Calculated properties

DFT (r2SCAN) gives Mg₃GeSb₄B₄F₃₄ (P1) a r2SCAN electronic dielectric constant of 2.23.
r2SCAN+rVV10, from the Fermi surface predicts that Hf₃CaS₆ (R3̄) has an average plasma frequency ωp of 3.42 eV.
hybrid DFT (HSE06) predicts that MgCs₂GeTe₄ (C2/c) has a calculated minimum direct band gap of 1.30 eV and a calculated band gap with SOC of 1.20 eV.
DFT (r2SCAN) gives Mg₁₇Y₂ (R3̄m) a net magnetic moment μ of 0.00 μ_B/atom.
r2SCAN+rVV10 gives PdKRbP₂ (Cmc2₁) a bulk modulus of 47 GPa.
DFT (r2SCAN) predicts that the (011) TaDyN₂ surface (Pnma) has a surface formation energy of 1.96 J m-2.
the Bethe-Salpeter equation (on r2SCAN's bands) predicts that HgCsSb (Cmcm) has a BSE binding energy of the lowest singlet exciton of 0.140 eV and an E(first non-dark singlet) − E(S1) of 0.000 meV.
DFT (r2SCAN) gives vanadium digermanide (P6₂22) an average volume per atom of 14.4 Å³ per atom.
DFT (r2SCAN) gives MoWZnO₆ (P4₂nm) an E_form of -2.05 eV atom⁻¹.
hybrid DFT (HSE06) gives Cd₂YNaS₄ (P3̄m1) a calculated band gap of 2.88 eV.
DFT (r2SCAN) gives TaTiSbO₆ (C2) a net magnetic moment μ of 0.00 μ_B/atom.
AMSET without the carriers' screening of phonons (r2SCAN's bands fitted to HSE06's, with spin-orbit coupling) predicts that thallium indium diselenide (R3̄m) has a relative contribution of polar optical phonons to electron scattering in the pure crystal at 300 K of 99 %, a thermoelectric power factor (PF) anisotropy ratio, best/worst axis, with electron doping optimised for the best axis (AMSET, T = 300 K) of 1.7, an n-type PF_max at 300 K (AMSET, best axis) of 12.4 μW/(cm K²), an electron conductivity σn at 300 K (10¹⁹ electrons/cm³, AMSET) of 175 S/cm and an AMSET carrier mobility at an n-type doping level of 10¹⁹ cm⁻³ and T = 300 K of 109 cm²/Vs.
DFT (r2SCAN) gives Zr₃C₂Cl₂ (P3̄m1) a density ρ of 5.06 g/cm³, an energy above the convex hull of competing phases of 15 meV atom⁻¹, an energy of cohesion of 6.50 eV atom⁻¹ and a DOS at the Fermi level of 0.21 per eV per atom.
DFT-PBEsol gives the (011) AlMnCaF₇ surface (P2/m) a surface formation energy of 0.38 J m-2.
a fit to the RPA's screening (on r2SCAN's bands) gives SnAu₂BaTe₄ (P4̄2₁c) an inverse screening length μ of 1.15 Å⁻¹.
DFT (r2SCAN) predicts that ordered In₀.₅Al₀.₅F₃ (P312) has an E_form of -3.32 eV atom⁻¹.